{"compound": "WMn", "space_group": "Cmmm", "method": "rSCAN", "total magnetic moment per atom [μ_B/atom]": 1.01}
{"compound": "trigonal ReMoSe3Te", "space_group": "P3m1", "system": "at 6 gigapascals", "method": "DFT (r2SCAN)", "density of states N(E) averaged over approximately EF ± 0.2 eV [states/eV per atom]": 0.407, "spin polarization P close to the Fermi level [%]": 60.47, "maximum spin magnetic moment on a single atom [Bohr magnetons]": 0.886}